1. HfSiO4 (space group Cmmm), on the lattice of TiSiO4: vdW-DF calculated minimum direct band gap 1.815 eV
2. BiSb3SeTe5 (space group Cm), +2.4% biaxial strain in the (100) plane, other dimensions held: r2SCAN+D3(BJ) (remark: doubtful: the gap is so narrow that the bands may be crossed or inverted) calculated minimum direct band gap 0.118 eV
3. indium gallium aluminum nitride (In3GaAl2N6) (space group Cm), -2% uniaxial strain along [100]: revPBE calculated minimum direct band gap 0.755 eV
4. magnesium cadmium zinc oxide (MgCdZn2O4) (space group P3m1), +0.75% biaxial strain in the (0001) plane: DFT-PBE calculated minimum direct band gap 0.166 eV